First-principles data

| Compound | Space group | System | Functional | Remark | log₁₀(N_vac/N_host) for a trapped Br fraction of 0.5 at T = 100 °C | log₁₀(N_vac/N_host) for a trapped Br fraction of 0.5 at T = 400 °C | log₁₀(N_vac/N_host) for a trapped Br fraction of 0.5 at T = 800 °C |
|---|---|---|---|---|---|---|---|
| Al1 Rh1 | Pm-3m, No. 221 | Br bound to the Al vacancy | PBEsol on rescaled r²SCAN geometries | not checked against measurements; the small cell strains the interstitial, raising its energy | -80.9 | -44.8 | -28.1 |